{"formula": "U-Au-Sn compound UAu2Sn", "sg": "R-3m, #166", "case": "As on the Sn site, 1 of 8 replaced", "xc": "DFT (r2SCAN)", "remark": "doubtful: the cells may be in different spin or electronic states, so their differences needn't come from the stated change", "density of states within about 0.4 eV of the Fermi energy [states/eV per atom]": 0.596, "maximum site-projected spin moment [μ_B]": 2.544}
{"formula": "ordered HfCuGe0.5Si0.5Bi", "sg": "P-4m2, #115", "xc": "r2SCAN+SOC", "density of states within about 0.4 eV of the Fermi energy [states/eV per atom]": 0.239}
{"formula": "hafnium zirconium tantalum silicide Hf2ZrTaSi2", "sg": "Fmm2, #42", "case": "W on the Hf site, 1 of 12 replaced", "xc": "MS-B86bl", "density of states within about 0.4 eV of the Fermi energy [states/eV per atom]": 0.461}
{"formula": "La4RhGa3", "sg": "Pmm2", "case": "Zr substituting for La (next to 7 Ga), 1 in 16", "xc": "hybrid DFT (HSE06)", "density of states within about 0.4 eV of the Fermi energy [states/eV per atom]": 0.708}